Computed values

| Formula | Space group | Method | Result |
|---|---|---|---|
| MgK$_{2}$Br$_{2}$Cl$_{2}$ | I4/mmm, tetragonal | the Bethe-Salpeter equation (on r2SCAN's bands) | total oscillator strength of the first bright exciton 4.03 per nm³; height of the lowest singlet exciton above the lowest triplet 142.9 meV; best-polarised oscillator strength of the first bright exciton 6.0 per nm³; binding energy of the lowest singlet exciton by the Bethe-Salpeter equation 0.842 eV; height of the first bright exciton above the lowest singlet 0.000 meV; separation of the lowest singlet from the first that isn't dark 0.000 meV |
| TcTaSr$_{2}$O$_{6}$ | Fm$\bar{3}$m, cubic | DFT (r2SCAN) | energy of formation -2.85 eV/atom |
| 312 MAX phase SnHf$_{3}$C$_{2}$ | - | DFT (r2SCAN) | share of sunlight that a flat surface absorbs 46 %; plasmonic quality −ε1/ε2 at 633 nm 0.00; reflectance at 633 nm 53 %; transmittance of daylight through a film 10 nm thick 27 %; contrast of the reflectance between polarisations at 633 nm 13 points; ratio of the second-greatest to the greatest of the three principal plasma energies 1 |
| PtTcSc$_{2}$ | Fm$\bar{3}$m, cubic | DFT-PBEsol | volume 16.5 Å³/atom |